* gas-phase ion-pair formation e⁻ + Hacnac → CH3NHC(CH)CH3⁺ (rearranged) + CH3CO⁻ + e⁻, parent molecule: 4-methylamino-3-penten-2-one: CCSD(T)//ωB97X-D3(BJ) (remark: not checked against measurements) minimum energy thermochemically required for the reaction at 0 K 8.82 eV
* ion-pair production in the gas phase (e + InH$_{2}$I → InH$_{2}$⁺ + I⁻ + e): PBE0-D3(BJ)//ωB97X-D3(BJ) (remark: not checked against measurements) minimum energy thermochemically required for the reaction at 0 K 6.80 eV
* gas-phase dissociative ionization e⁻ + TiCpBr3 → TiCpBr2⁺ + Br + 2 e⁻: B2GP-PLYP-D3(BJ)//ωB97X-D3(BJ) (remark: not checked against measurements) minimum energy thermochemically required for the reaction at 0 K 10.64 eV
* gas-phase dissociative electron attachment e⁻ + GaMe2(OMe) → GaMe2 + OCH3⁻: B2GP-PLYP-D3(BJ)//ωB97X-D3(BJ) (remark: not checked against measurements) minimum energy thermochemically required for the reaction at 0 K 2.62 eV
* gas-phase dissociative electron attachment e⁻ + RhCp(PF3) → RhCp⁻ + PF3: ωB97M-V//ωB97X-D3(BJ) (remark: not checked against measurements; a ground state's spin is unsure) minimum energy thermochemically required for the reaction at 0 K 1.25 eV
* gas-phase dissociative ionization e⁻ + ZnF(acac) → ZnF⁺ + acac + 2 e⁻, acac: acetylacetonato: PBE0-D3(BJ)//ωB97X-D3(BJ) (remark: not checked against measurements) minimum energy thermochemically required for the reaction at 0 K 13.48 eV
* the gas-phase dissociative electron attachment e⁻ + AlCl3(NH3) → AlCl2(NH3)⁻ (as loosely held pieces) + Cl: ωB97M-V//ωB97X-D3(BJ) (remark: not checked against measurements) minimum energy thermochemically required for the reaction at 0 K 3.90 eV
* dissociative electron attachment to gas-phase HfCl$_{2}$(NH$_{3}$) yielding Cl⁻ and HfCl(NH$_{3}$): CCSD(T)//ωB97X-D3(BJ) (remark: not checked against measurements) minimum energy thermochemically required for the reaction at 0 K 1.35 eV
* ionizing collision of an electron with a free SiFBr$_{3}$ molecule producing SiFBr$_{2}$ + Br⁺ + 2e: r²SCAN-D4//ωB97X-D3(BJ) (remark: not checked against measurements) minimum energy thermochemically required for the reaction at 0 K 15.65 eV
* gas-phase electron-impact dissociative ionization e + SeH(SH) → SeH⁺ + SH + 2e: CCSD(T)//ωB97X-D3(BJ) (remark: not checked against measurements) minimum energy thermochemically required for the reaction at 0 K 12.04 eV
* GaH⁻ + NH$_{3}$⁺ ion-pair channel of gas-phase GaH(NH$_{3}$) under electron impact: CCSD(T)//ωB97X-D3(BJ) (remark: not checked against measurements) minimum energy thermochemically required for the reaction at 0 K 10.39 eV
* dissociative electron attachment to gas-phase PtBr(CO) yielding Br⁻ and Pt(CO): CCSD(T)//ωB97X-D3(BJ) (remark: not checked against measurements; includes a large, rough spin-orbit shift) minimum energy thermochemically required for the reaction at 0 K -0.78 eV
* electron-impact cracking of GeCl(NH$_{2}$)$_{3}$ gas to Ge(NH$_{2}$)$_{3}$⁺ + Cl + 2e⁻: CCSD(T)//ωB97X-D3(BJ) (remark: not checked against measurements) minimum energy thermochemically required for the reaction at 0 K 10.31 eV
* gas-phase dissociative ionization e⁻ + SiEtCl2 → SiCl2 + C2H5⁺ + 2 e⁻: r²SCAN-D4//ωB97X-D3(BJ) (remark: not checked against measurements) minimum energy thermochemically required for the reaction at 0 K 10.24 eV
* gas-phase dissociative electron attachment e⁻ + SnH2(NMe3) → SnH(NMe3)⁻ (as loosely held pieces) + H: CCSD(T)//ωB97X-D3(BJ) (remark: not checked against measurements) minimum energy thermochemically required for the reaction at 0 K 2.34 eV
* CF$_{3}$CFC(O)CF$_{2}$CF$_{3}$⁻ + CF$_{3}$⁺ ion-pair channel of gas-phase C$_{6}$F$_{12}$O under electron impact, parent molecule: perfluoro(2-methyl-3-pentanone): B2GP-PLYP-D3(BJ)//ωB97X-D3(BJ) (remark: not checked against measurements) minimum energy thermochemically required for the reaction at 0 K 8.99 eV
* gas-phase dissociative electron attachment e⁻ + TaCl4(NMe2) → TaCl3(NMe2) + Cl⁻: B2GP-PLYP-D3(BJ)//ωB97X-D3(BJ) (remark: not checked against measurements) minimum energy thermochemically required for the reaction at 0 K 0.39 eV
* electron-impact cracking of SeH(NH$_{2}$) gas to Se(NH$_{2}$)⁺ + H + 2e⁻: PBE0-D3(BJ)//ωB97X-D3(BJ) (remark: not checked against measurements) minimum energy thermochemically required for the reaction at 0 K 11.30 eV
* gas-phase electron-impact dissociative ionization e + BF(NH$_{2}$)$_{2}$ → BF(NH$_{2}$)⁺ + NH$_{2}$ + 2e: ωB97M-V//ωB97X-D3(BJ) (remark: not checked against measurements) minimum energy thermochemically required for the reaction at 0 K 12.68 eV
* ion-pair production in the gas phase (e + WSCl$_{3}$ → WCl$_{3}$⁺ + S⁻ + e): CCSD(T)//ωB97X-D3(BJ) (remark: not checked against measurements; some of this molecule's thresholds have a large triples correction; a ground state's spin is unsure) minimum energy thermochemically required for the reaction at 0 K 11.17 eV
* ion-pair production in the gas phase (e + NbBr$_{2}$ → NbBr⁺ + Br⁻ + e): CCSD(T)//ωB97X-D3(BJ) (remark: not checked against measurements) minimum energy thermochemically required for the reaction at 0 K 8.26 eV
* CN⁻ + CH$_{2}$⁺ ion-pair channel of gas-phase CH$_{2}$CN under electron impact, parent molecule: cyanomethyl radical: CCSD(T)//ωB97X-D3(BJ) (remark: not checked against measurements) minimum energy thermochemically required for the reaction at 0 K 12.29 eV
* gas-phase electron-impact dissociative ionization e + Fe(CO)$_{2}$ → Fe(CO)⁺ + CO + 2e: B2GP-PLYP-D3(BJ)//ωB97X-D3(BJ) (remark: not checked against measurements; spin-contaminated) minimum energy thermochemically required for the reaction at 0 K 8.51 eV
* gas-phase dissociative electron attachment e⁻ + SiEt3Cl → SiEt2Cl + C2H5⁻: PBE0-D3(BJ)//ωB97X-D3(BJ) (remark: not checked against measurements) minimum energy thermochemically required for the reaction at 0 K 4.00 eV
* dissociative electron attachment to gas-phase SnF(OH)$_{2}$ producing SnF(OH)⁻ and OH: CCSD(T)//ωB97X-D3(BJ) (remark: not checked against measurements) minimum energy thermochemically required for the reaction at 0 K 0.90 eV
* gas-phase ion-pair formation e⁻ + InMe(NMe2)2 → InMe(NMe2)⁺ + NMe2⁻ + e⁻: PBE0-D3(BJ)//ωB97X-D3(BJ) (remark: not checked against measurements) minimum energy thermochemically required for the reaction at 0 K 8.02 eV
* ionizing collision of an electron with a free SiF$_{2}$ClI molecule producing SiFClI + F⁺ + 2e: CCSD(T)//ωB97X-D3(BJ) (remark: not checked against measurements) minimum energy thermochemically required for the reaction at 0 K 23.98 eV
* gas-phase reaction e + SiF(SH) → SH⁺ + SiF + 2e: CCSD(T)//ωB97X-D3(BJ) (remark: not checked against measurements) minimum energy thermochemically required for the reaction at 0 K 14.07 eV
* gas-phase electron-impact dissociative ionization e + AsH$_{2}$(SH) → AsH$_{2}$⁺ + SH + 2e: ωB97M-V//ωB97X-D3(BJ) (remark: not checked against measurements) minimum energy thermochemically required for the reaction at 0 K 11.85 eV
* electron-impact cracking of PH$_{2}$F gas to PHF⁺ + H + 2e⁻: r²SCAN-D4//ωB97X-D3(BJ) (remark: not checked against measurements) minimum energy thermochemically required for the reaction at 0 K 12.79 eV
* gas-phase dissociative electron attachment e⁻ + PH2(NHMe) → PH(NHMe) + H⁻: ωB97M-V//ωB97X-D3(BJ) (remark: not checked against measurements) minimum energy thermochemically required for the reaction at 0 K 2.44 eV
* reaction H$_{2}$O(g) + e⁻ → OH⁻(g) + H(g): B2GP-PLYP-D3(BJ)//ωB97X-D3(BJ) (remark: not checked against measurements) minimum energy thermochemically required for the reaction at 0 K 3.19 eV